First-principles data

crystal; system; method; remark; result
AlCl3 on hydroxylated wurtzite-phase ZnO(0001) carrying 5.6 μ-OH groups per nm²; molecularly adsorbed at 0.92 per nm²; ωB97M-V//r²SCAN+rVV10; "not checked against measurements; partly dissociated, with a bond stretched by over 18%; the slab has an unscreened polarization field; at best metastable, as a reacted form is lower in r2SCAN+rVV10; a bond of the surface opens"; adsorption energy (against half a free Al2Cl6 molecule) -3.27 eV
AlMe2Cl adsorbed on bare WC(0001), ending in W; molecularly adsorbed at 1.14 per nm²; r²SCAN+rVV10; "this method missed its lab check; at best metastable, as a reacted form is lower in r2SCAN+rVV10"; adsorption energy (against half a free [AlMe2Cl]2 molecule) -1.63 eV
AlCl3 on InP(100)(2×2) terminated by P dimers carrying one H per dimer; molecularly adsorbed at 0.72 per nm²; HSE06-D3//r²SCAN+rVV10; not checked against measurements; adsorption energy (against half a free Al2Cl6 molecule) -1.37 eV
AlMe2Cl adsorbed on bare CoSi2(111), ending in a Si-Co-Si trilayer; coverage 0.91 per nm², intact; vdW-DF2; "not checked against measurements; at best metastable, as a reacted form is lower in r2SCAN+rVV10"; adsorption energy (against half a free [AlMe2Cl]2 molecule) 0.13 eV
one HF molecule on free-standing pristine monolayer 1H-MoS2; -; rev-vdW-DF2 on r²SCAN+rVV10 geometries; r2SCAN+rVV10 missed its lab check on the few such cases measured; adsorption energy (in its physisorption well, negative if bound) -0.152 eV
one CH4 molecule on free-standing pristine hexagonal bilayer SiO2; -; rev-vdW-DF2 on r²SCAN+rVV10 geometries; r2SCAN+rVV10 missed its lab check on the few such cases measured; "adsorption energy (in its physisorption well, negative if bound) -0.113 eV; energy relative to the free gas (in its well within the opening) 0.434 eV"
clean GaN(000-1)-2×2 with Ga adatoms; reaction GaH(g) → GaH* (adsorption of a growth species), 1.05 nm² cell; RPBE//r²SCAN+rVV10; "not checked against measurements; a bond of the slab itself opens; includes a rearrangement of the surface"; adsorption energy (negative if bound) -2.65 eV
Al(CH3)3 adsorbed on the bare ZrN(100) surface; molecularly adsorbed at 0.73 per nm²; r²SCAN+rVV10; this method missed its lab check; adsorption energy (against half a free Al2Me6 molecule) -2.05 eV
AlCl3 adsorbate on a fluorinated anatase TiO2(101) slab with 5.2 nm⁻² terminal F and 5.2 nm⁻² bridging F; molecularly adsorbed at 0.86 per nm²; ωB97M-V//r²SCAN+rVV10; not checked against measurements; adsorption energy (against half a free Al2Cl6 molecule) -0.29 eV
H-covered AlN(0001)-2×2 with N adatoms; reaction GaCH3(g) → GaCH3* (adsorption of a growth species), 1.00 nm² cell; RPBE//r²SCAN+rVV10; "not checked against measurements; includes a rearrangement of the surface; other bonds change too"; adsorption energy (negative if bound) -1.16 eV
clean InN(0001)-(2×2) with In adatoms; reaction GaCH3(g) → GaCH3* (adsorption of a growth species), lateral cell area of 1.30 nm²; rev-vdW-DF2//r²SCAN+rVV10; "not checked against measurements; its electronic state is in doubt"; adsorption energy (negative if bound) -2.18 eV
adsorbed O atom on the Pd(100) surface; O at 1.6 at./nm², strongest binding site; r²SCAN+rVV10 on rescaled rev-vdW-DF2 geometries; the same calculation in rev-vdW-DF2 missed its lab check on pure metals; adsorption energy (O taken from gaseous H2O minus H2, negative if exothermic) 0.93 eV
adsorbed H atom on the Ir(100) surface; H at 1.7 at./nm², strongest binding site; rev-vdW-DF2; "this method missed its lab check on pure metals; the real surface reconstructs, unlike this one; not fully relaxed"; adsorption energy (H taken from gaseous ½ H2, negative if exothermic) -0.65 eV
AlCl3 on unpassivated amorphous HfO2; molecularly adsorbed at 0.84 per nm²; ωB97M-V//r²SCAN+rVV10; "not checked against measurements; one small patch, and a learned potential made the glass"; adsorption energy (against half a free Al2Cl6 molecule) -3.10 eV
AlCl3 adsorbate on the clean (100) surface of copper; molecularly adsorbed at 0.99 per nm²; rev-vdW-DF2; the same calculation in r2SCAN+rVV10 missed its lab check; adsorption energy (against half a free Al2Cl6 molecule) -0.89 eV
atomic chlorine adsorbed on the Al–Ir-terminated (110) surface of IrAl; Cl at 2.0 at./nm², strongest binding site; RPBE on rescaled rev-vdW-DF2 geometries; the same calculation in rev-vdW-DF2 missed its lab check on pure metals; adsorption energy (Cl taken from gaseous HCl minus ½ H2, negative if exothermic) -0.53 eV
Me2AlCl on bare TiN(100); molecularly adsorbed at 0.86 per nm²; r²SCAN+rVV10; this method missed its lab check; adsorption energy (against half a free [AlMe2Cl]2 molecule) -1.68 eV
H/RuAl(100) (Al-terminated surface); H at 1.4 at./nm², strongest binding site; rev-vdW-DF2; this method missed its lab check on pure metals; adsorption energy (H taken from gaseous ½ H2, negative if exothermic) -0.26 eV
c(4×4)β reconstruction of clean GaAs(001); reaction As2(g) → As2* (adsorption of a growth species), lateral cell area of 1.28 nm²; rev-vdW-DF2//r²SCAN+rVV10; "not checked against measurements; a bond of the slab itself opens; includes a rearrangement of the surface"; adsorption energy (negative if bound) -1.02 eV
adsorbed H atom on the Ru(0001) surface; H at 1.7 at./nm², strongest binding site; RPBE on rescaled rev-vdW-DF2 geometries; the same calculation in rev-vdW-DF2 missed its lab check on pure metals; adsorption energy (H taken from gaseous ½ H2, negative if exothermic) -0.47 eV
AlCl3 on Cl- and NH-terminated β-Si3N4(0001) (6.0 and 6.0 per nm², respectively); molecularly adsorbed at 0.67 per nm²; HSE06-D3//r²SCAN+rVV10; not checked against measurements; adsorption energy (against half a free Al2Cl6 molecule) 0.10 eV
bare GaP(110); reaction InCl(g) → InCl* (adsorption of a growth species), lateral cell size 1.25 nm²; RPBE//r²SCAN+rVV10; not checked against measurements; adsorption energy (negative if bound) -0.42 eV
single HCl molecule on a free-standing nanoporous h-BN monolayer (one N and its three nearest neighbours removed, 6 pore-edge atoms substituted by O); -; rev-vdW-DF2 on r²SCAN+rVV10 geometries; r2SCAN+rVV10 missed its lab check on the few such cases measured; adsorption energy (in its physisorption well, negative if bound) -0.350 eV
AlMe2Cl adsorbed on Si0.5Ge0.5(100)-(2×1), with one H on each dimer atom; molecularly adsorbed at 0.82 per nm²; r²SCAN+rVV10; "not checked against measurements; one random arrangement of the alloy"; adsorption energy (against half a free [AlMe2Cl]2 molecule) 0.07 eV
one H2 molecule on free-standing graphene with a single C vacancy; -; rev-vdW-DF2 on r²SCAN+rVV10 geometries; "r2SCAN+rVV10 missed its lab check on the few such cases measured; the molecule can also react with the sheet"; adsorption energy (in its physisorption well, negative if bound) -0.055 eV
AlCl3 adsorbed on Si(100)-(2×1) with one OH and one H per dimer, all OH on the same side of the row; molecularly adsorbed at 0.85 per nm²; rev-vdW-DF2//r²SCAN+rVV10; not checked against measurements; adsorption energy (against half a free Al2Cl6 molecule) -1.21 eV
AlMe3 adsorbed on a free monolayer of WSe2; molecularly adsorbed at 0.66 per nm²; ωB97M-V//r²SCAN+rVV10; not checked against measurements; adsorption energy (against half a free Al2Me6 molecule) -0.14 eV
BH3 adsorbed on bare α-Al2O3(0001); coverage 0.73 per nm², intact; RPBE-D3//r²SCAN+rVV10; not checked against measurements; adsorption energy (against half a free B2H6 molecule) -0.78 eV
AlMe2Cl adsorbed on hydroxylated monoclinic ZrO2(001), with 7.5 bridging OH per nm²; molecularly adsorbed at 0.93 per nm²; rev-vdW-DF2//r²SCAN+rVV10; not checked against measurements; adsorption energy (against half a free [AlMe2Cl]2 molecule) -1.24 eV
atomic oxygen adsorbed on the Ni–Si-terminated (111) surface of NiSi; axes b < a < c, 1.3 O atoms/nm², most stable site; BEEF-vdW on rescaled rev-vdW-DF2 geometries; the same calculation in rev-vdW-DF2 missed its lab check on pure metals; adsorption energy (O taken from gaseous H2O minus H2, negative if exothermic) -1.26 eV
AlMe2Cl adsorbed on bare Ge(111), with adatoms and rest atoms (2×2); molecularly adsorbed at 0.60 per nm²; RPBE-D3//r²SCAN+rVV10; the same calculation in r2SCAN+rVV10 missed its lab check; adsorption energy (against half a free [AlMe2Cl]2 molecule) -0.34 eV
F/NiSi2(111) (Si-terminated surface); F at 2.0 at./nm², strongest binding site; RPBE on rescaled rev-vdW-DF2 geometries; the same calculation in rev-vdW-DF2 missed its lab check on pure metals; adsorption energy (F taken from gaseous HF minus ½ H2, negative if exothermic) -1.33 eV